Simulation summary

formula & symmetry & theory & bulk elastic modulus [GPa] \\
\hline
Ca2Pt3Zn & R-3m, #166 & r²SCAN & 124 \\
Y6AgS4 & Cmcm, #63 & r²SCAN & 84 \\